Simulation summary

Calculations on FeCo4Ni8 (C2/m) (at 2 GPa) with DFT (r2SCAN) yield a net magnetic moment of 1.21 μB per atom.
With MGGAC, we obtain for Co6PdNi (Pmm2) a net magnetic moment of 1.50 μB per atom.
With optPBE-vdW, we obtain for FeB-type MnB (Pnma) (+1.5% uniaxial strain along [010], other dimensions held) a net magnetic moment of 0.88 μB per atom. Experiment gives unstrained MnB (Pnma) a saturation moment per atom of 0.96 μB (extrapolated to 0 K).
Calculations on CrHfF6 (R-3) with DFT (r2SCAN) yield a net magnetic moment of 0.50 μB per atom.